At the ωB97X-D3(BJ) level, gaseous B(NMe2)⁺ (doublet, cation of: (dimethylamido)boron) shows a Hirshfeld partial charge on boron of 0.56 e, a Hirshfeld partial charge of the N(CH3)2 ligand of 0.44 e, a Hirshfeld spin population ρ_spin(B) of 0.96 and a dimethylamido ligand spin population from Hirshfeld analysis of 0.04. According to LAK on r²SCAN geometries, an In atom (bonded to 5 O; 3.74 Å from the defect) at an O vacancy (charge +2; the missing O was bonded to 1 In, 1 Ga and 1 Zn; nearest metals Zn at 2.3 Å, Ga at 2.7 Å, In at 3.0 Å, In at 3.1 Å and Ga at 3.4 Å) in In-Ga-Zn oxide (amorphous, 2:1:2 metal atomic ratio) (remark: such values missed their lab check, which had only other elements; a learned potential made the glass) has a C_Q(¹¹⁵In) of 266 MHz. At the rev-vdW-DF2 level, the band of the antisymmetric C-H stretch of CH3 bonded to N (the higher in wavenumber of 2 such; 3 modes per cell) at the reacting site before the step O-Hf(C5H5)(NMe2)2* → O-HfH(C5H5)(NMe2)* + MeN=CH2 (earlier: HfCp(NMe2)3 binds at O-H and loses NMe2 as HNMe2) on α-cristobalite SiO2(101) with 4.9 single silanols per nm² (1.6 nm² cell) (remark: not checked against measurements) shows an infrared intensity I⊥ (per cell, field perpendicular to the surface plane) of 4.8 km/mol. According to r²SCAN-D4//ωB97X-D3(BJ), the CF3C(O)CF2⁺ + F + 2e⁻ channel in electron ionization of gaseous (CF3)2CO (parent molecule: hexafluoroacetone) has a thermodynamic energy threshold E_thr at 0 K of 14.19 eV. According to rev-vdW-DF2, (CH3)3CNH2* → CH3C(CH2)(CH3)NH2* + H* on N/Ti-terminated TiN(100) (remark: not checked against measurements) has a reaction energy E_rxn, non-interacting separate adsorbates of 0.90 eV. According to r²SCAN, an O atom (bonded to 4 In; 2.68 Å from the defect) at an O vacancy (charge 0; the missing O was bonded to 3 In and 1 Zn; nearest metals In at 1.5 Å, Zn at 1.8 Å, In at 2.3 Å, In at 2.9 Å and Zn at 3.3 Å) in amorphous In-Ga-Zn oxide (In:Ga:Zn = 5:1:6) (remark: such values missed their lab check; a learned potential made the glass) has a NQCC C_Q for ¹⁷O of 2.41 MHz and an asymmetry parameter η of the electric field gradient tensor of 0.17. According to DD-PBE0 on r²SCAN+rVV10 geometries, rutile-phase TiO2 ((101) film at -3% biaxial strain, space group P21/c) (remark: not checked against measurements) has a calculated bandgap energy of 2.99 eV. According to rev-vdW-DF2 on r²SCAN+rVV10 geometries, one Ag atom on suspended graphene with a H-saturated double vacancy, each of its 4 edge atoms bearing one H (remark: the same calculation in r2SCAN+rVV10 missed its lab check) has a binding energy at the most stable site, relative to the free atom (positive = bound) of 0.35 eV, an ETS − E_free atom for penetration through the sheet of 2.07 eV, an energy at the most stable site relative to an adatom on the pristine sheet of -0.18 eV and an ETS for penetration vs. adatom on the pristine sheet of 2.24 eV. According to ωB97M-V/SMD//B3LYP-D4 with 12 explicit outer waters and a learned potential's vibrations, the aqueous conversion of [Cu(NH2OH)2(H2O)4]²⁺ (octahedral, doublet, ligand bound by 1 O on N and 1 amine N, protonated at O on N and amine N) to [Cu(NH2OH)2(H2O)4]²⁺ (octahedral, doublet, ligand bound by 2 amine N, protonated at O on N ×2) (ligand, in any protonation state: hydroxylamine) (remark: not checked against measurements; unsure by about 10 kJ/mol) has a standard Gibbs energy change (ΔG°, 25 °C) of 3.0 kJ/mol. According to ωB97M-V//PBE0-D3(BJ), gaseous BiMe has a multiplicity (2S + 1) of the ground state of 3. At the HSE06 on r²SCAN+rVV10 geometries level, wurtzite Al0.67Sc0.33N doped with 8.33% Y on the cation sites ((0001) film at 0% biaxial strain, one quasi-random Al28Sc16Y4N48 cell, lowest unconstrained path found for polarization reversal in 48 formula units) (remark: not checked against measurements) shows a ferroelectric switching energy barrier of 63.0 meV per formula unit. At the harmonic transition-state theory on r²SCAN+rVV10//rev-vdW-DF2 level, CH2C* + O* -> CHC* + OH* on Ru (0001) (remark: the same calculation in rev-vdW-DF2 missed its lab check on barriers) shows a log10 of the forward rate constant in site⁻¹ s⁻¹ at 200 °C and unit coverages of -6.1, a log10 of the forward rate constant in site⁻¹ s⁻¹ at 300 °C and unit coverages of -2.7, a log10 of the forward rate constant in site⁻¹ s⁻¹ at 400 °C and unit coverages of -0.3 and a log10 of the reverse rate coefficient in s⁻¹ per surface site at 300 °C, for unit coverages of the reacting species of 2.0. According to ωB97X-D3(BJ), gaseous Ru(CO)3(OH2)⁺ (doublet, cation of: aquatricarbonylruthenium) has a Hirshfeld partial charge on ruthenium of 0.42 e, a least positive net Hirshfeld charge on one coordinated CO of 0.06 e, a max. signed Hirshfeld charge on one CO ligand of 0.12 e, a Hirshfeld charge on the aqua ligand of 0.27 e, a Hirshfeld spin population ρ_spin(Ru) of 0.98 and a minimum Hirshfeld spin population on a single CO ligand of 0.00. According to HSE06 ΔSCF on HSE06+D3(BJ) geometries, an O atom (bonded to 3 Hf at 2.03 to 2.10 Å; 6.3 Å into the amorphous HfO2 from the interface) in a stack of a-HfO2-coated MoS2 monolayer (remark: atoms' shifts narrowly missed their lab check; one small model of the interface) has a ΔEB(O 1s) referenced to the average line position inside the a-HfO2 layer of -0.02 eV. According to PBE0-D3(BJ)//ωB97X-D3(BJ), the gas-phase electron-impact dissociative ionization e + AlCl2(NC4H8) → AlCl2⁺ + NC4H8 + 2e (ligand: pyrrolidino) (remark: not checked against measurements) has a thermodynamic energy threshold E_thr at 0 K of 11.66 eV. At the ωB97X-D3(BJ) level, gaseous HfCl2(OH)2 (name: dichlorodihydroxohafnium) shows a Hirshfeld partial charge on hafnium of 0.78 e, a Hirshfeld charge on each Cl atom of -0.22 e and a net charge of each hydroxo group from Hirshfeld population analysis of -0.17 e. According to ωB97M-V//ωB97X-D3(BJ), the gas-phase ligand exchange Rh(Me-amd)(CO)2 + BH3 → RhH(CO)2 + BH2N(C(CH3)(NCH3))(CH3) (Me-amd: N,N'-dimethylacetamidinate) has a ratio of the Eckart tunneling-corrected to the uncorrected rate constant for the highest TS at 100 °C of 1, a ratio of the Eckart tunneling-corrected to the uncorrected rate constant for the highest TS at 200 °C of 1, a ratio of the Eckart tunneling-corrected to the uncorrected rate constant for the highest TS at 300 °C of 1 and a ratio of the Eckart tunneling-corrected to the uncorrected rate constant for the highest TS at 400 °C of 1. According to transition-state theory on optB88-vdW//r²SCAN+rVV10, the reaction Hf(OiPr)4 → C12H27HfO4* + H* (by C-H scission; Hf(OiPr)4 = tetraisopropoxohafnium) on bare W(110) (1.48 nm² cell, gas at 10 Pa) (remark: r2SCAN+rVV10 missed its lab check on sticking probabilities; with estimated vibrations) has an Arrhenius activation energy for reaction from the adsorbed state (250 °C) of 0.58 eV, a log10 of the rate constant from the adsorbed state in s⁻¹ at 250 °C of 7.1, a log kb (base 10, backward reaction, s⁻¹) at 250 °C of 2.6 and a log10 of the fraction of impinging molecules that react at 250 °C of 0.0. At the r²SCAN molecular dynamics level, a knocked-on silicon atom in silicon in No. 227 (bonded to 4 Si, 144-atom cell at 0 K, kicked along [-1 0.03 0.54], 40° from pointing at a bonded neighbour, on a line that passes 1.1 Å from the Si atom 3.7 Å ahead) shows a maximum PKA displacement at a recoil energy of 6.91 eV of 1.68 Å, a maximum PKA displacement at a recoil energy of 8.29 eV of 2.06 Å, a maximum PKA displacement at a recoil energy of 9.95 eV of 2.44 Å, a maximum PKA displacement at a recoil energy of 11.9 eV of 2.66 Å, a maximum PKA displacement at a recoil energy of 14.3 eV of 2.82 Å and a maximum PKA displacement at a recoil energy of 17.2 eV of 2.94 Å. According to ωB97M-V/SMD//B3LYP-D4, the intermediate in the aqueous oxidation of the Si-Si bond of SiH(SiH3)2-SiH3 (a cluster model of silicon) by H2O2 with NH3 (3 further explicit waters, etchant at 1 mol/L, its parts already together, multistep oxidation; at this point: with the bond whole) has a Wiberg bond index of the Si–Si bond to the leaving group of 0.92, an intrinsic atomic orbital partial charge on the central silicon atom of -0.04 e and an IAO partial charge of the leaving silicon atom of 0.53 e. At the r²SCAN level, Ru at the coincidence interface of Rh(111) with β-Si3N4(0001) (one solute atom per 1.56 nm², matched at 25:3 surface cells, rotated by 30°, Si3N4 strained by 2% and 2%) (remark: not checked against measurements; an idealized interface, with no sites tried inside the Si3N4; the host has moments that may be an artifact) shows a free-surface segregation energy of a solute from a substitutional site in bulk Rh to the Rh fracture surface (negative if bound) of -0.16 eV. At the r²SCAN on rescaled PBEsol geometries level, cleavage through a sheet of In on Co sites in the (0001) plane of Co in P63/mmc (4.78 In per nm² or 1 per 4 primitive cells of the plane, neutral cell, cut between atomic planes 1.98 Å apart) (remark: not checked against measurements) shows a change in unrelaxed cleavage energy per In atom with respect to the pristine crystal of -1.35 eV, a critical cleavage stress σc for rigid separation, estimated at the PBEsol peak-stress opening of 26.5 GPa and a relative change in maximum cleavage stress compared with the pristine crystal, estimated at the PBEsol peak-stress separation of -23.8 %. According to transition-state theory on ωB97M-V//r²SCAN+rVV10, dichlorobis(cyclopentadienyl)hafnium adsorbed on a full inhibitor layer of acetylacetone (enol) (bound by Hacac + OH* → C5H7O2* + H2O; 3.3 per nm²) on amorphous HfO2 with 6.7 OH per nm² (1.19 nm² cell, gas at 10 Pa) (remark: not checked against measurements; one patch of a glass that a learned potential made; with estimated vibrations) has a common logarithm of the fraction of sites occupied by the intact molecule at equilibrium at 250 °C, disregarding reactions of -6.8. According to HSE06 on r²SCAN geometries, an O atom (bonded to 1 In and 2 Ga at 1.85 to 2.19 Å) (the higher in coupling of 2 such) in InGaZnO4 quenched into the amorphous state at 3 K ps⁻¹ (defect-free, quenched sample 5) (remark: such values missed their lab check; a learned potential made the glass) has a NQCC C_Q for ¹⁷O of 5.93 MHz.